Task: estimate the DFT-r2SCAN result for IrO8RuSr4 (Cmmm) (remark: doubtful: the cell and its end members may not have kept one structure).
Answer: energy relative to the composition-weighted average of Sr2RuO4 and Sr2IrO4 in their I4/mmm forms -24.49 meV atom⁻¹